Within r2SCAN, In5Sn [C2/m] is found to have a formation energy from the elements of 0.0 eV/atom. ordered GaP0.25As0.25Sb0.5 [R3m] was studied in HSE06, where its formation energy from the elements equals -0.3 eV/atom. YLuCuO2 [I4mm] was studied in MACE-MPA-0 (machine-learned potential), where its formation energy from the elements equals -2.4 eV/atom. Within r2SCAN, ordered ThSi0.75Ge0.25Se [C2/m] is found to have a formation energy from the elements of -1.4 eV/atom.